V₄GaGe (vanadium gallium germanide) (space group P4/mmm, No. 123) was studied in MS0, where its N(E) within ~0.2 eV of E_F equals 0.698 states/eV per atom. SrAsH (space group R3m, No. 160) (+1.5% (0001) biaxial strain, out-of-plane dimension fixed) was studied in r2SCAN, where its electron effective mass equals 0.39 m_e. Within HSE06, Li₂BeSnSe₄ (lithium beryllium tin selenide) (space group I4̄, No. 82) is found to have an electron effective mass of 0.33 m_e. Within PBEsol, C8H6N2O2Te4 (space group P-1) (remark: doubtful: it includes the strain energy of another functional's geometry) is found to have a ΔE_f of 0.0 eV atom⁻¹. AgInSeS (space group R3m, No. 160) was studied in HSE06, where its lattice parameter a equals 3.867 Å, its c-axis length equals 19.79 Å, its density ρ equals 6.486 g cm⁻³ and its ⟨d_NN⟩ equals 2.725 Å. Within MACE-MPA-0 (machine-learned potential), Fe₃CoPt₄ intermetallic (space group C2/m, No. 12) (remark: without LO-TO splitting) is found to have a highest Γ-point phonon frequency of 213 cm-1. Within r²SCAN0, Li₅PSe (space group P4/mmm, No. 123) is found to have a calculated VBM–CBM gap of 3.0 eV. Within rSCAN, orthorhombic CsPbBr₃ (-2.4% [010] uniaxial strain) is found to have a calculated VBM–CBM gap of 3.4 eV. MnAu₇ intermetallic (space group I4/mmm, No. 139) was studied in r2SCAN, where its average volume per atom equals 17 Å³/atom. C₈H₈Br₄ (space group P2₁/c, No. 14) was studied in r²SCAN+SOC, where its calculated VBM–CBM gap equals 3.5 eV. MoReS₂Te₂ (space group Cm, No. 8) was studied in optB88-vdW, where its calculated VBM–CBM gap equals 0.0 eV. Within r²SCAN+rVV10, SnAs₄Se₇ (space group P3̄m1, No. 164) (+2.4% [112̄0] uniaxial strain) is found to have a lattice parameter a of 3.845 Å, a c-axis length of 21.94 Å, a density ρ of 5.657 g cm⁻³, a ⟨d_NN⟩ of 2.691 Å, a distance from arsenic to the closest atom in its first coordination shell of 2.595 Å and a largest As–ligand distance in the first coordination shell of 2.861 Å. Y₃TiO (yttrium titanium oxide) (space group Pm3̄m, No. 221) (lattice fixed to that of Y₃ZrO) was studied in LDA, where its magnetic moment per atom equals 0.1 Bohr magnetons per atom. LuMn₂Sn₂ intermetallic (space group I4/mmm, No. 139) was studied in vdW-DF2 (remark: not the ground state), where its magnetic moment per atom equals 1.4 Bohr magnetons per atom. Within LDA, Se₂S (space group P1, No. 1) (-3.6% (001) biaxial strain, out-of-plane dimension fixed) is found to have an orientationally averaged effective hole mass (harmonic average) of 0.956 m_e. Within SevenNet-0 (machine-learned potential), GaAlBAs3 (space group Cm) (on the lattice of GaAlBP3) is found to have a bulk modulus B_0 of 123 GPa. Within PET-OMat-S (machine-learned potential), Sr₂PbB₃P₃O₁₅ (space group C2, No. 5) is found to have an average volume per atom of 12 Å³/atom. Ba₆MgCu intermetallic (space group I4/mmm, No. 139) was studied in PET-OMat-S (machine-learned potential), where its Voigt–Reuss–Hill shear modulus equals 7.03 GPa, its VRH Young's modulus equals 17.30 GPa, its elastic stiffness coefficient c11 equals 18.47 GPa, its elastic stiffness coefficient c12 equals 9.30 GPa, its elastic stiffness coefficient c13 equals 5.77 GPa and its elastic stiffness coefficient c33 equals 17.76 GPa. hcp Fe (space group P6₃/mmc, No. 194) ([112̄0]–[11̄00] shear strain: +2.4%) was studied in r2SCAN, where its ⟨d_NN⟩ equals 2.378 Å, its distance from iron to the closest atom in its first coordination shell equals 2.378 Å and its largest Fe–ligand distance in the first coordination shell equals 2.459 Å. Within HSE06, PtGeO (space group Pca2₁, No. 29) is found to have a calculated VBM–CBM gap of 1.8 eV. Within r2SCAN, NbIrPb intermetallic (space group F4̄3m, No. 216) is found to have an electron effective mass of 0.26 m_e. OsGaO₄ (osmium gallium oxide) (space group P2₁/c, No. 14) (+1% (100) biaxial strain) was studied in LAK, where its N(E) within ~0.4 eV of E_F equals 0.501 states/eV per atom. Within r2SCAN, Nb₃Cr intermetallic (space group P6₃/mmc, No. 194) is found to have a density ρ of 8.121 g cm⁻³, a ⟨d_NN⟩ of 2.613 Å, a lattice parameter a of 5.268 Å, a c-axis length of 16.88 Å and a minimum Cr–neighbor distance d_min of 2.429 Å. Within PBEsol, WSnO4 (space group Pnna) (+1.2% shear strain between [010] and [001]) is found to have an orientationally averaged effective hole mass (harmonic average) of 1.395 m_e, an E_strain of 0.378 meV/atom and a shear stress of 0.728 GPa.